formula; symmetry; case; functional; frequency below which phonons contribute 50% of κL [cm-1]; frequency below which phonons contribute 90% of κL [cm-1]
cubic GaIrRuZr; F-43m, cubic; for T = 600 K; DFT (r2SCAN); 82; 168
BaCa4Te5; C2/m; at 600 K; r2SCAN+rVV10; 40; 82
monoclinic GaCaBaF7; P2/c, monoclinic; for T = 300 K; DFT (r2SCAN); 44; 170
orthorhombic SnAl4O7; Pmn21, orthorhombic; for T = 600 K; DFT (r2SCAN); 52; 332
tetragonal RuGaBiO6; P42nm, tetragonal; for T = 300 K; DFT (r2SCAN); 69; 179
cubic spinel Zn2GeO4; Fd-3m, cubic; for T = 600 K; DFT (r2SCAN); 72; 172
Cu2Al2Se3S; C2; at 600 K; DFT (r2SCAN); 32; 60
monoclinic MnCO3; P2/c, monoclinic; for T = 600 K; r2SCAN+U; 72; 255